Simulation summary

The reaction RuO4 → RuO4* (in which the surface's Si-N bond parts) at a full inhibitor layer of 1,2,4-triazole (bound by triazole + NH2* → C2H2N3* + NH3; 3.4 per nm²) on amorphous Si<sub>3</sub>N<sub>4</sub> surface with 4.3 NH<sub>2</sub> nm⁻² and 4.3 NH nm⁻² (in-plane cell area 1.16 nm², pressure of the gas 10 Pa) was studied in transition-state theory on optB88-vdW//r2SCAN+rVV10 (remark: not checked against measurements; a structure isn't fully relaxed; from a constrained structure, not a true saddle; its edge-sharing tetrahedra may be unusually reactive; one patch of a glass that a learned potential made; the slab has a lower form; with estimated vibrations), where its decadic logarithm of the rate coefficient in s⁻¹ for reaction out of the adsorbed state at 250 °C equals -20.8.

Within ωB97M-V//ωB97X-D3(BJ), the gas-phase dissociation TiCl4(OH2)⁺ → TiCl3(OH2)⁺ + Cl (remark: not checked against measurements) is found to have a dissociation energy at 0 K of 0.76 eV.

Within HSE06 hybrid DFT, F at the O position in alpha-TeO<sub>2</sub> (chemical potentials referenced to the elemental phases) (remark: not checked against measurements) is found to have a formation energy for E<sub>F</sub> in the middle of the band gap of -0.88 eV, a favored charge state for the Fermi level at the gap center of 1 e, a ΔE<sub>f</sub>(q = +1) with the Fermi energy at the VBM of -2.98 eV and a ΔE<sub>f</sub>(q = -1) with the Fermi energy at the VBM of 2.65 eV.

The 60° perfect dislocation in CdTe [F-43m] (slip vector 1/2⟨110⟩ on (111), dislocation line ∥ ⟨110⟩, minimum-energy core of those found, 22 Å between the two cores of the dipole) was studied in dielectric-dependent r2SCAN hybrid on r2SCAN geometries (remark: the same calculation in HSE06 missed its lab check), where its highest occupied level relative to the bulk VBM, over both cores (bulk band gap 1.82 eV) equals 0.62 eV and its lowest unoccupied level relative to the bulk VBM (over both cores, bulk band gap 1.82 eV) equals 1.71 eV.

polar orthorhombic (Pca21) ZrO<sub>2</sub> with Sr on 3.12% of the cation sites and compensating vacancies on 1.56% of the O sites ((111) film, in-plane biaxial strain 0%, a single quasi-random Zr<sub>31</sub>SrO<sub>63</sub> configuration, best (lowest) unconstrained path found for reversing P in 32 f.u.) was studied in r2SCAN meta-GGA (remark: not checked against measurements), where its ΔE<sub>sw</sub> (switching barrier) equals 30.6 meV per formula unit.

Within HSE06 (relaxed in HSE06), a defect of charge +2 consisting of holes self-trapped as a peroxide in an amorphous oxide of indium, gallium and zinc in the atomic ratio 1:3:6 (within a few Å of an O site at E<sub>V</sub>, original Zn–O bond distances 1.96/1.96/2.02/2.04 Å) (remark: a learned potential made the glass; not checked against measurements, and a related check on crystals missed; one site in one model) is found to have a (+2/0) CTL below the CBM of 1.72 eV and a (+2/0) CTL above the VBM of 0.87 eV.

The initial uptake of Mo(CO)6 after the inhibitor benzotriazole (100 Pa; a full layer wherever it stays) on bare W(110) versus amorphous Si<sub>3</sub>N<sub>4</sub> with 4.3 NH<sub>2</sub> and 4.3 NH per nm² (under 10 Pa of precursor) was studied in transition-state theory on r2SCAN+rVV10 (no better than guessing on published processes) (remark: this method missed its lab check on sticking probabilities; first steps on ideal surfaces, not a film's selectivity; one patch of a glass that a learned potential made; the slab has a lower form; this approach missed its lab check on selectivity; uptake on W(110) is rough), where its log10 of the relative uptake rate on W(110) versus Si<sub>3</sub>N<sub>4</sub> at 150 °C equals 18.2 and its log10 of the relative uptake rate on W(110) versus Si<sub>3</sub>N<sub>4</sub> at 250 °C equals 14.7.

Within HSE06 on r2SCAN+rVV10 geometries, a nonpolar o-phase (Pbcn) HfO<sub>2</sub> (010) film with 4 layers of metal ions and vacuum on both sides (4.9 x 5.7 x 5.2 Å reference cell for hkl, uncovered surfaces) (remark: not checked against measurements; the k-mesh can miss a band edge) is found to have an average ionization potential of the two surfaces of 8.03 eV, a mean electron affinity of the two faces of 2.29 eV and a calculated band-gap energy (counting any surface states) of 5.8 eV.

SiH4 adsorbed on methyl-functionalized amorphous SiO<sub>2</sub> (model of SiOCH) with 2.8 Si-CH<sub>3</sub>/nm² and 1.4 OH/nm² (in-plane cell area 1.45 nm², pressure of the gas 10 Pa) was studied in transition-state theory on rev-vdW-DF2//r2SCAN+rVV10 (remark: not checked against measurements; one patch of a glass that a learned potential made; the slab may have a lower form), where its log10 θ<sub>mol</sub>,eq (fractional, non-reactive) at 250 °C equals -7.5.

Pca2₁ HfO<sub>2</sub> with 12.5% La on cation sites and 6.25% F on anion sites (stress-free, Hf<sub>28</sub>La<sub>4</sub>O<sub>60</sub>F<sub>4</sub> SQS supercell, one configuration) was studied in DFT-LDA (remark: not checked against measurements), where its unit-cell dimension a equals 5.246 Å, its cell length b equals 5.053 Å and its lattice constant c equals 5.107 Å.

Within B2GP-PLYP-D3(BJ)//ωB97X-D3(BJ), the ScH<sub>2</sub>⁺ + NH<sub>2</sub> + 2e⁻ channel in electron ionization of gas-phase ScH<sub>2</sub>(NH<sub>2</sub>) (remark: not checked against measurements; a ground state's spin is unsure) is found to have a thermodynamic threshold (T = 0 K) of 11.16 eV.

Within r2SCAN ΔSCF on r2SCAN+rVV10 geometries, a surface Mo atom (bonded to 10 Mo, and to Sn of the adsorbate; level with the adsorbate-free surface's top heavy atom) beside reacted Sn(NMe2)4 (split into C4H12N2Sn (on Mo) and 2 × C2H6N (on Mo)) on bare Mo(110) (coverage 0.89 per nm²) (remark: its lab check passed, but had no case like this; other products may be lower) is found to have an E<sub>B</sub>(Mo 3d5/2) (E<sub>F</sub> = 0, calibrated to one experimental line) of 227.60 eV, a molybdenum 3d5/2 core-electron binding energy shift (ΔCEBE) from the same level in the substrate of -0.29 eV, a Mo 3d5/2 CLS in the initial-state approximation, relative to the substrate peak of -0.24 eV and a Mo 3d5/2 XPS shift due to final-state effects, measured from the substrate's own peak of -0.05 eV.

Within DD-r2SCAN, Re on Ge's site in diamond-cubic Ge [Fd-3m] (net spin 1 μB at charge 0 and 0 μB at charge -1) is found to have a (0/−1) CTL above the VBM of 0.07 eV and a (0/−1) CTL below the CBM of 0.63 eV.

Within optB88-vdW//rev-vdW-DF2, the reaction Co(acac)2(g) + 2 SiH4(g) → CoSi2(s) + 2 CH2CCHCCH(g) + 3 H2(g) + 4 H2O(g) (acac: acetylacetonate) (remark: this method missed its lab check, putting depositions too far uphill) is found to have a ΔE<sub>elec</sub> of reaction of 6.04 eV, a free energy of reaction, ΔG<sub>r</sub>, at 200 °C and a partial pressure of 1 bar for each gas of 1.26 eV, a free energy of reaction, ΔG<sub>r</sub>, at 300 °C and a partial pressure of 1 bar for each gas of 0.34 eV and a free energy of reaction, ΔG<sub>r</sub>, at 400 °C and a partial pressure of 1 bar for each gas of -0.59 eV.

Within r2SCAN meta-GGA, 4H-SiC (P63mc) with As on 0.781% of the Si sites (3.8×10²⁰ cm⁻³) (periodic array of neutral dopants, site beside 4 C (quasi-cubic), at the undoped r2SCAN lattice, site symmetry 3m, no spin-orbit coupling) (remark: the same calculation in HSE06 missed its lab check; another form is close in energy, and other methods may prefer it; the Fermi level is uncertain) is found to have an E<sub>F</sub> − E<sub>VBM</sub> of 2.784 eV.

A vacancy–C defect pair (Va<sub>Si</sub>–C<sub>Si</sub>) in diamond cubic Si [Fd-3m] (spin state with total moment 1 μB for defect charge +1 and 0 μB for defect charge 0) was studied in DD-r2SCAN (remark: the spin is unsure; may be a broken-symmetry spin state; such values missed their lab check), where its relaxation energy in charge state +1, from the equilibrium geometry of charge state 0 equals 0.15 eV, its dimensionless Huang–Rhys coupling constant S for the defect relaxing in charge state +1 from its charge 0 geometry equals 12, its effective mode energy in charge state +1, one-dimensional +1/0 configuration coordinate equals 13 meV, its relaxation energy in charge state 0, from the equilibrium geometry of charge state +1 equals 0.16 eV, its dimensionless Huang–Rhys coupling constant S for the defect relaxing in charge state 0 from its charge +1 geometry equals 12 and its effective mode energy in charge state 0, one-dimensional +1/0 configuration coordinate equals 14 meV.

Within r2SCAN-D4/SMD//B3LYP-D4, the aqueous-phase reaction between HF and Si(OH)<sub>2</sub>(CH<sub>2</sub>SiH<sub>3</sub>)<sub>2</sub> forming SiH<sub>3</sub>(CH<sub>3</sub>) and SiF(OH)<sub>2</sub>(CH<sub>2</sub>SiH<sub>3</sub>) (1 M in pure H2O, no dissociation, no explicit solvent waters) (remark: checked against only a few measurements; the continuum hydrates HF too weakly) is found to have a change in Gibbs energy on reaction at 25 °C of -142.6 kJ/mol.

Within r2SCAN+rVV10, zinc blende AlN with Mg on 12.5% of the cation sites and Zr on 12.5% of the cation sites (stress-free, one quasi-random Al36Mg6Zr6N48 cell) is found to have an effective CN of N of 3.9 and a mean bond length around N of 1.931 Å.

A C atom (bonded to 2 H, C and Ru) of gaseous dicarbonyl(cyclopentadienyl)(ethyl)ruthenium (RuCpEt(CO)2) (molecule in vacuo) was studied in r2SCAN+rVV10, where its internuclear distance of the carbon-hydrogen bond equals 1.09 Å, its C-C bond distance equals 1.52 Å and its internuclear distance of the carbon-ruthenium bond equals 2.15 Å.

Within PBE0-D3(BJ) on r2SCAN+rVV10 geometries, one NO molecule in hydrogenated amorphous Si network (H<sub>12</sub>Si<sub>108</sub>) in which 10% of the atoms are H (most favorable site in one cell, center to nearest glass atom 2.33 Å before insertion, shortest contact after insertion 2.24 Å for N–H) (remark: not checked against measurements; a learned potential made the glass; the search can miss sites where the gas takes an electron or reacts; for the intact gas, which may also react with the glass) is found to have a binding energy of the dissolved species in the host (free gas as zero, negative if bound) of -0.13 eV.

Co at the Ga position in ZnGaInO<sub>4</sub> [P2/m] (Ga and Zn ordered in rows, charge +1, spin 3/2, about Cs symmetry, nucleus: O with 1 Co at 1.84 Å, 1 Ga at 1.93 Å and 1 Zn at 2.04 Å, 1.84 Å from the atom with the most spin, mean of 2 alike) was studied in HSE06 hybrid DFT (remark: the ground state is unsure), where its p contribution to the site's PAW-sphere spin magnetisation equals 0.164 electrons.

InMgLi<sub>2</sub> [Fm-3m] was studied in LAK (remark: not checked against measurements), where its specific Sharvin conductance, (001) plane equals 0.619 ×10¹⁵ S/m², its specific Sharvin conductance, (110) plane equals 0.642 ×10¹⁵ S/m², its specific Sharvin conductance, (111) plane equals 0.668 ×10¹⁵ S/m² and its ⟨G/A⟩ in the ballistic limit, averaged over all plane normals equals 0.645 ×10¹⁵ S/m².

an extra Re atom in amorphous Ti42C17N41 (relaxed from the largest voids, mean over sites) was studied in r2SCAN meta-GGA (remark: a learned potential made the glass), where its net atomic charge of Re from Bader analysis, saddle point of the easiest hop equals 0.87 e, its volume assigned to rhenium by Bader partitioning at the transition state of the lowest-activation-energy hop equals 16.6 Å³, its local moment on the Re atom at the top of the lowest migration barrier equals 0.0 Bohr magnetons and its distance between Re and the closest neighboring atom at the saddle point of the lowest-barrier jump equals 2.03 Å.

the lithium–boron neutral-atom pair in isolation (lowest state found, E(AB) − E(A) − E(B)) was studied in scalar-relativistic r2SCAN (remark: not checked against measurements), where its pair potential V(r) at r = 0.05 Å equals 3294.3 eV, its pair potential V(r) at r = 0.07 Å equals 2136.3 eV, its pair potential V(r) at r = 0.1 Å equals 1313.6 eV, its pair potential V(r) at r = 0.125 Å equals 953.8 eV, its pair potential V(r) at r = 0.15 Å equals 726.0 eV and its pair potential V(r) at r = 0.2 Å equals 457.1 eV.